Calculated properties

revPBE predicts that CsGdHgSe3 (space group Cmcm) has a heat of formation of -1.19 eV per atom.